{"formula": "MnPr2TlTe5", "sg": "Pbam", "xc": "DFT (r2SCAN)", "mass density [g/cm³]": 6.50, "energy above the convex hull of competing phases [meV/atom]": 62, "density of states at the Fermi level [per eV per atom]": 0.07}
{"formula": "SrSn2Se5", "sg": "P-1", "xc": "DFT (r2SCAN)", "mass density [g/cm³]": 5.25, "energy above the convex hull of competing phases [meV/atom]": 39, "cohesive energy [eV per atom]": 3.49}
{"formula": "Ga5Ge2", "sg": "Cmmm", "xc": "DFT (r2SCAN)", "mass density [g/cm³]": 5.98, "energy above the convex hull of competing phases [meV/atom]": 176, "cohesive energy [eV per atom]": 2.96, "density of states at the Fermi level [per eV per atom]": 0.36}
{"formula": "WIrSe5", "sg": "P1", "xc": "r2SCAN+rVV10", "mass density [g/cm³]": 8.36, "energy above the convex hull of competing phases [meV/atom]": 39, "cohesive energy [eV per atom]": 4.63, "density of states at the Fermi level [per eV per atom]": 0.26}
{"formula": "GaPdAg3O4", "sg": "P2/m", "xc": "DFT (r2SCAN)", "mass density [g/cm³]": 7.84, "energy above the convex hull of competing phases [meV/atom]": 40, "cohesive energy [eV per atom]": 3.78, "density of states at the Fermi level [per eV per atom]": 0.12}
{"formula": "Zn2Mg3CaP4", "sg": "P-3m1", "xc": "DFT (r2SCAN)", "mass density [g/cm³]": 3.20, "energy above the convex hull of competing phases [meV/atom]": 4, "cohesive energy [eV per atom]": 3.21}
{"formula": "FeGaO3", "sg": "P63/mmc", "xc": "r2SCAN+U", "mass density [g/cm³]": 5.49, "energy above the convex hull of competing phases [meV/atom]": 123, "experimental value": "FeGaO3 (Pna21): density 5330 kg/m³"}
{"formula": "Hf2Se5", "sg": "P21/m", "xc": "r2SCAN+rVV10", "mass density [g/cm³]": 7.29, "energy above the convex hull of competing phases [meV/atom]": 3, "cohesive energy [eV per atom]": 5.17}
{"formula": "Mo2ZrO5", "sg": "P-1", "xc": "DFT (r2SCAN)", "mass density [g/cm³]": 6.34, "energy above the convex hull of competing phases [meV/atom]": 87, "cohesive energy [eV per atom]": 6.40, "density of states at the Fermi level [per eV per atom]": 0.14}
{"formula": "MnVNbH", "sg": "C2/m", "xc": "DFT (PBEsol)", "mass density [g/cm³]": 7.56, "energy above the convex hull of competing phases [meV/atom]": 138, "density of states at the Fermi level [per eV per atom]": 0.87}
{"formula": "RhMg2As", "sg": "P63/mmc", "xc": "DFT (r2SCAN)", "mass density [g/cm³]": 5.44, "cohesive energy [eV per atom]": 3.46, "density of states at the Fermi level [per eV per atom]": 0.285}
{"formula": "cubic potassium silicofluoride", "xc": "DFT (r2SCAN)", "mass density [g/cm³]": 2.82, "energy above the convex hull of competing phases [meV/atom]": -73, "cohesive energy [eV per atom]": 4.71, "experimental value": "density 2.67 g/cm³ (cubic, 290 K)"}
{"formula": "MoSn3As6", "sg": "C2/m", "xc": "r2SCAN+rVV10", "mass density [g/cm³]": 6.77, "energy above the convex hull of competing phases [meV/atom]": 83, "cohesive energy [eV per atom]": 3.54, "density of states at the Fermi level [per eV per atom]": 0.35}
{"formula": "Al3B", "sg": "Cmcm", "xc": "DFT (r2SCAN)", "mass density [g/cm³]": 2.81, "energy above the convex hull of competing phases [meV/atom]": 158, "cohesive energy [eV per atom]": 4.11, "density of states at the Fermi level [per eV per atom]": 0.34}
{"formula": "PbO2", "sg": "P42/nmc", "xc": "DFT (r2SCAN)", "mass density [g/cm³]": 10.14, "cohesive energy [eV per atom]": 3.74, "density of states at the Fermi level [per eV per atom]": 0.017, "experimental value": "PbO2 (P42/mnm): cohesive energy 970.7 kJ/mol (298.15 K, atomisation enthalpy at 298 K); PbO2 (plattnerite, P42/mnm): density 9.64 g/cm³"}
{"formula": "Ni10Co12GeB6", "sg": "Fm-3m", "xc": "DFT (r2SCAN)", "mass density [g/cm³]": 8.45, "cohesive energy [eV per atom]": 5.06, "density of states at the Fermi level [per eV per atom]": 1.093}